DFT results

1. C4H10CaN2O10 (space group C2/c): r2SCAN+rVV10 1s orbital population per H atom (occupied states) 0.6, occupied H 1s band centre relative to the VBM -5.08 eV
2. CaMn2PuO6 (space group Cm): r2SCAN+U 3d orbital population per Mn atom (occupied states) 4.9, centre of gravity of the occupied Mn 3d states with respect to the Fermi energy -4.62 eV, 6d orbital population per Pu atom (occupied states) 1.3, centre of gravity of the occupied Pu 6d states with respect to the Fermi energy -4.85 eV, 5f orbital population per Pu atom (occupied states) 5.0, centre of gravity of the occupied Pu 5f states with respect to the Fermi energy -2.09 eV
3. La5Ir2In (space group I4/mcm): r²SCAN 5d orbital population per La atom (occupied states) 2.1, centre of gravity of the occupied La 5d states with respect to the Fermi energy -1.97 eV, 4f orbital population per La atom (occupied states) 0.2, centre of gravity of the occupied La 4f states with respect to the Fermi energy -1.72 eV, 5d orbital population per Ir atom (occupied states) 8.0, centre of gravity of the occupied Ir 5d states with respect to the Fermi energy -2.65 eV
4. RbCuMgF6 (space group Imma): r²SCAN 4p orbital population per Rb atom (occupied states) 6.0, occupied Rb 4p band centre relative to the VBM -7.37 eV, 3d orbital population per Cu atom (occupied states) 8.7, occupied Cu 3d band centre relative to the VBM -3.30 eV, 2p orbital population per F atom (occupied states) 5.7, occupied F 2p band centre relative to the VBM -1.88 eV
5. Ag2Cu2O3 (space group I4_1/amd): r²SCAN 4d orbital population per Ag atom (occupied states) 9.7, occupied Ag 4d band centre relative to the VBM -3.75 eV, 3d orbital population per Cu atom (occupied states) 9.2, occupied Cu 3d band centre relative to the VBM -2.84 eV, 2p orbital population per O atom (occupied states) 5.1, occupied O 2p band centre relative to the VBM -4.32 eV
6. Rh2PtIn3 (space group P-3m1): r²SCAN 4d orbital population per Rh atom (occupied states) 8.5, centre of gravity of the occupied Rh 4d states with respect to the Fermi energy -2.39 eV, 5d orbital population per Pt atom (occupied states) 9.1, centre of gravity of the occupied Pt 5d states with respect to the Fermi energy -3.72 eV, 5s orbital population per In atom (occupied states) 0.9, centre of gravity of the occupied In 5s states with respect to the Fermi energy -7.13 eV
7. Na2U2O5F2 (space group I4/mmm): r2SCAN+U 2p orbital population per F atom (occupied states) 5.6, occupied F 2p band centre relative to the VBM -4.29 eV
8. BaAg2Br4 (space group I-42d): r2SCAN+rVV10 4d orbital population per Ag atom (occupied states) 9.9, occupied Ag 4d band centre relative to the VBM -2.18 eV, 5p orbital population per Ba atom (occupied states) 6.0, occupied Ba 5p band centre relative to the VBM -11.98 eV, 4p orbital population per Br atom (occupied states) 5.7, occupied Br 4p band centre relative to the VBM -2.28 eV
9. C8H7O2RbTe (space group P2_1/c): r2SCAN+rVV10 2p orbital population per O atom (occupied states) 4.4, occupied O 2p band centre relative to the VBM -5.35 eV, 5s orbital population per Te atom (occupied states) 1.8, occupied Te 5s band centre relative to the VBM -9.47 eV, 5p orbital population per Te atom (occupied states) 4.5, occupied Te 5p band centre relative to the VBM -0.83 eV
10. CaRhGeSi2 (space group I4mm): r²SCAN 4d orbital population per Rh atom (occupied states) 8.5, centre of gravity of the occupied Rh 4d states with respect to the Fermi energy -3.38 eV, 4s orbital population per Ge atom (occupied states) 1.5, centre of gravity of the occupied Ge 4s states with respect to the Fermi energy -8.70 eV, 4p orbital population per Ge atom (occupied states) 3.1, centre of gravity of the occupied Ge 4p states with respect to the Fermi energy -3.45 eV
11. Cs3La2DySe6 (space group C2/m): r2SCAN+rVV10 5p orbital population per Cs atom (occupied states) 6.0, occupied Cs 5p band centre relative to the VBM -7.98 eV, 5d orbital population per La atom (occupied states) 1.7, 4f orbital population per La atom (occupied states) 0.2, occupied La 4f band centre relative to the VBM -0.64 eV, 5d orbital population per Dy atom (occupied states) 1.8
12. BiSc2TeO8 (space group Cmmm): r²SCAN 5s orbital population per Te atom (occupied states) 0.7, centre of gravity of the occupied Te 5s states with respect to the Fermi energy -10.75 eV, 5p orbital population per Te atom (occupied states) 1.2, centre of gravity of the occupied Te 5p states with respect to the Fermi energy -6.73 eV, 2p orbital population per O atom (occupied states) 5.0, centre of gravity of the occupied O 2p states with respect to the Fermi energy -3.55 eV
13. LaRuAl (space group Pnma): r²SCAN 5d orbital population per La atom (occupied states) 2.2, centre of gravity of the occupied La 5d states with respect to the Fermi energy -2.38 eV, 4f orbital population per La atom (occupied states) 0.2, centre of gravity of the occupied La 4f states with respect to the Fermi energy -1.46 eV, 4d orbital population per Ru atom (occupied states) 7.5, centre of gravity of the occupied Ru 4d states with respect to the Fermi energy -1.83 eV
14. Rb2AgSrI5 (space group Cmc21): r2SCAN+rVV10 4p orbital population per Rb atom (occupied states) 6.0, occupied Rb 4p band centre relative to the VBM -10.27 eV, 4d orbital population per Ag atom (occupied states) 9.9, occupied Ag 4d band centre relative to the VBM -2.78 eV, 5p orbital population per I atom (occupied states) 5.7, occupied I 5p band centre relative to the VBM -1.71 eV
15. ScAuZnIn (space group F-43m): r²SCAN 5s orbital population per In atom (occupied states) 1.3, centre of gravity of the occupied In 5s states with respect to the Fermi energy -6.81 eV, 5p orbital population per In atom (occupied states) 3.0, centre of gravity of the occupied In 5p states with respect to the Fermi energy -3.69 eV
16. Zr3AuZn8 (space group R3m): r²SCAN 4d orbital population per Zr atom (occupied states) 3.6, centre of gravity of the occupied Zr 4d states with respect to the Fermi energy -1.93 eV, 5d orbital population per Au atom (occupied states) 9.7, centre of gravity of the occupied Au 5d states with respect to the Fermi energy -5.16 eV, 3d orbital population per Zn atom (occupied states) 9.9, centre of gravity of the occupied Zn 3d states with respect to the Fermi energy -7.75 eV
17. BaLaCu2As2 (space group P-3m1): r²SCAN 5p orbital population per Ba atom (occupied states) 6.0, centre of gravity of the occupied Ba 5p states with respect to the Fermi energy -14.22 eV, 5d orbital population per La atom (occupied states) 2.3, centre of gravity of the occupied La 5d states with respect to the Fermi energy -2.64 eV, 4f orbital population per La atom (occupied states) 0.2, centre of gravity of the occupied La 4f states with respect to the Fermi energy -2.36 eV
18. Y3AuAl3Ge2 (space group P-62m): r²SCAN 4d orbital population per Y atom (occupied states) 2.2, centre of gravity of the occupied Y 4d states with respect to the Fermi energy -2.75 eV, 5d orbital population per Au atom (occupied states) 9.5, centre of gravity of the occupied Au 5d states with respect to the Fermi energy -6.27 eV, 3p orbital population per Al atom (occupied states) 2.2, centre of gravity of the occupied Al 3p states with respect to the Fermi energy -3.81 eV
19. La2Pd4CuGe3 (space group P-4m2): r²SCAN 3d orbital population per Cu atom (occupied states) 9.7, centre of gravity of the occupied Cu 3d states with respect to the Fermi energy -2.61 eV, 4s orbital population per Ge atom (occupied states) 1.4, centre of gravity of the occupied Ge 4s states with respect to the Fermi energy -8.86 eV, 4p orbital population per Ge atom (occupied states) 2.9, centre of gravity of the occupied Ge 4p states with respect to the Fermi energy -2.99 eV
20. K4YNp3S8 (space group R-3m): r2SCAN+rVV10 3p orbital population per S atom (occupied states) 4.8, occupied S 3p band centre relative to the VBM -3.33 eV
21. YSc3Hf2N6 (space group C2/m): r²SCAN 4d orbital population per Y atom (occupied states) 1.6, centre of gravity of the occupied Y 4d states with respect to the Fermi energy -4.18 eV, 3d orbital population per Sc atom (occupied states) 1.5, centre of gravity of the occupied Sc 3d states with respect to the Fermi energy -3.93 eV, 5d orbital population per Hf atom (occupied states) 2.2, centre of gravity of the occupied Hf 5d states with respect to the Fermi energy -4.68 eV
22. KSn2I6 (space group C2/m): r2SCAN+rVV10 3p orbital population per K atom (occupied states) 6.0, centre of gravity of the occupied K 3p states with respect to the Fermi energy -13.68 eV, 5s orbital population per Sn atom (occupied states) 1.7, centre of gravity of the occupied Sn 5s states with respect to the Fermi energy -6.20 eV, 5p orbital population per Sn atom (occupied states) 1.9, 5p orbital population per I atom (occupied states) 5.3
23. C8H16B2CaN4 (space group Ccce): r2SCAN+rVV10 2p orbital population per B atom (occupied states) 2.8, occupied B 2p band centre relative to the VBM -0.49 eV, 2p orbital population per C atom (occupied states) 2.8, occupied C 2p band centre relative to the VBM -4.91 eV, 2p orbital population per N atom (occupied states) 3.6, occupied N 2p band centre relative to the VBM -3.85 eV
24. C11H9F3N4O2 (space group P-1): r2SCAN+rVV10 2p orbital population per N atom (occupied states) 3.1, occupied N 2p band centre relative to the VBM -6.03 eV, 2p orbital population per F atom (occupied states) 5.1, occupied F 2p band centre relative to the VBM -6.56 eV
25. LaAu4Ga2Al (space group R-3m): r²SCAN 5d orbital population per La atom (occupied states) 2.2, centre of gravity of the occupied La 5d states with respect to the Fermi energy -2.57 eV, 4f orbital population per La atom (occupied states) 0.2, centre of gravity of the occupied La 4f states with respect to the Fermi energy -2.18 eV, 5d orbital population per Au atom (occupied states) 9.6, centre of gravity of the occupied Au 5d states with respect to the Fermi energy -5.28 eV
26. Mn3Pt12Ag (space group P4/mmm): r²SCAN 3d orbital population per Mn atom (occupied states) 5.5, centre of gravity of the occupied Mn 3d states with respect to the Fermi energy -2.89 eV, 5d orbital population per Pt atom (occupied states) 9.0, centre of gravity of the occupied Pt 5d states with respect to the Fermi energy -3.36 eV, 4d orbital population per Ag atom (occupied states) 9.8, centre of gravity of the occupied Ag 4d states with respect to the Fermi energy -4.55 eV
27. LiYMo2O8 (space group P-1): r²SCAN 4d orbital population per Y atom (occupied states) 1.1, occupied Y 4d band centre relative to the VBM -3.07 eV, 4d orbital population per Mo atom (occupied states) 3.4, occupied Mo 4d band centre relative to the VBM -3.83 eV, 2p orbital population per O atom (occupied states) 4.8, occupied O 2p band centre relative to the VBM -2.12 eV
28. CsRbNpS3 (space group C2/c): r2SCAN+rVV10 5p orbital population per Cs atom (occupied states) 6.0, occupied Cs 5p band centre relative to the VBM -8.32 eV, 4p orbital population per Rb atom (occupied states) 6.0, occupied Rb 4p band centre relative to the VBM -10.47 eV, 6d orbital population per Np atom (occupied states) 2.4, 5f orbital population per Np atom (occupied states) 3.9
29. ZrNiGe (space group Pnma): r²SCAN 4d orbital population per Zr atom (occupied states) 3.1, centre of gravity of the occupied Zr 4d states with respect to the Fermi energy -2.49 eV, 3d orbital population per Ni atom (occupied states) 8.9, centre of gravity of the occupied Ni 3d states with respect to the Fermi energy -2.22 eV, 4s orbital population per Ge atom (occupied states) 1.3, centre of gravity of the occupied Ge 4s states with respect to the Fermi energy -9.52 eV
30. MnPdAu2 (space group P4/mmm): r²SCAN 3d orbital population per Mn atom (occupied states) 5.4, centre of gravity of the occupied Mn 3d states with respect to the Fermi energy -3.66 eV, 4d orbital population per Pd atom (occupied states) 9.5, centre of gravity of the occupied Pd 4d states with respect to the Fermi energy -2.95 eV, 5d orbital population per Au atom (occupied states) 9.7, centre of gravity of the occupied Au 5d states with respect to the Fermi energy -4.95 eV
31. RhZn2 (space group Cmcm): r²SCAN 4d orbital population per Rh atom (occupied states) 8.8, centre of gravity of the occupied Rh 4d states with respect to the Fermi energy -2.22 eV, 3d orbital population per Zn atom (occupied states) 10, centre of gravity of the occupied Zn 3d states with respect to the Fermi energy -7.28 eV
32. MoNi4Ru (space group Cmcm): r²SCAN 4d orbital population per Mo atom (occupied states) 5.3, centre of gravity of the occupied Mo 4d states with respect to the Fermi energy -3.43 eV, 3d orbital population per Ni atom (occupied states) 8.8, centre of gravity of the occupied Ni 3d states with respect to the Fermi energy -2.19 eV, 4d orbital population per Ru atom (occupied states) 7.3, centre of gravity of the occupied Ru 4d states with respect to the Fermi energy -3.39 eV